Computed values

Cs₂FeBrF₆ in I4/mmm, -1.2% strain applied along the [110] axis | LDA+U | cell volume per atom 18.1 A^3/atom
Cu2HgAl2S5 in Cc | vdW-DF3-opt2 (remark: doubtful: it includes the strain energy of another functional's geometry) | total energy minus that of the Cm configuration in which 68% of pairs are unlike 27.08 meV per atom